First-principles data

r2SCAN meta-GGA gives the Pd-Co compound Pd3Co [C2/c, #15] an average nearest-neighbor distance at the 12-coordinate Co site of 2.716 Å.